Calculated properties

Q: What does r2SCAN+rVV10 give for an iron-for-nickel substitution (8-fold site) in nickel silicide (Ni$_5$Si$_3$) [P6$_3$/mcm, no. 193] (substitution level 1/20)?
A: The density of states N(E) averaged over approximately E$_F$ ± 0.4 eV is 0.367 states/eV per atom.

Q: What does r²SCAN give for a platinum-for-iron substitution in manganese zinc iron oxide (MnZnFe$_4$O$_8$) [F$\bar{4}$3m, no. 216] (substitution level 1/8)?
A: The total magnetic moment per cell is 44 μ_B and the maximum local spin moment is 4.239 μ_B.

Q: What does GGA-PBEsol give for a substitutional tin atom in hcp Co (substitution level 1/36) (remark: doubtful)?
A: The total magnetic moment per cell is 53.99 μ_B.

Task: estimate the r2SCAN+D3(BJ)-ATM result for a chlorine-for-oxygen substitution (site 2 of 3) in barium iridium oxide (Ba$_2$Ir$_3$O$_8$) [C2/m, no. 12] (substitution level 1/16).
Answer: substitution energy E$_{sub}$ 1.00 eV

Task: estimate the HSE result for lanthanum ruthenium lead silicide (LaRuPbSi) [P2$_1$/m, no. 11].
Answer: calculated bandgap 0.00 eV

Q: What does HSE give for a tungsten-for-tellurium substitution in α-TeO$_2$ (substitution level 1/8)?
A: The cell length a is 4.964 Å, the lattice parameter c is 7.197 Å, the avg. dopant–NN distance (4 neighbors) is 1.988 Å and the relative change in volume per atom is -3.811 %.

Task: estimate the r²SCAN result for Pt substituting for Au (site 1 of 3) in ScAu3O6 [P-1] (1 in 9).
Answer: total magnetic moment per cell 1 μ_B and maximum local spin moment 0.407 μ_B

Task: estimate the HISS result for B$_5$P$_2$AsSb$_2$ [Imm2, no. 44].
Answer: conduction-band effective mass 0.35 m_e

Q: What does r2SCAN+rVV10 give for Cd$_2$Cu$_2$Cs$_2$SeS$_3$ [Cm, no. 8]?
A: The hole effective mass (harmonic mean over directions) is 1.387 m_e.

Task: estimate the WC result for a (0001) slab of iridium zinc germanide (IrZn$_2$Ge) [P6$_3$/mmc, no. 194] (film thickness 8.2 Å).
Answer: density of states N(E) averaged over approximately E$_F$ ± 0.2 eV 0.245 states/eV per atom

Task: estimate the r²SCAN result for V$_6$Mo intermetallic [P$\bar{1}$, no. 2].
Answer: cell length a 4.229 Å, lattice constant b 4.976 Å, lattice parameter c 5.034 Å, crystallographic density D$_x$ 6.998 g/cm3, avg. NN distance r$_{NN}$ 2.563 Å and average distance between Mo and its 8 nearest neighbours 2.592 Å

Q: What does HSE give for an arsenic-for-phosphorus substitution in chromium palladium phosphide (CrPd$_5$P) [P4/mmm, no. 123] (substitution level 1/4) (remark: doubtful: the cells may be in different spin or electronic states, so their differences needn't come from the stated change)?
A: The density of states N(E) averaged over approximately E$_F$ ± 0.4 eV is 0.250 states/eV per atom, the electron spin polarization in an energy window around E$_F$ is 32.85 %, the total magnetic moment per cell is 15.04 μ_B and the maximum local spin moment is 3.620 μ_B.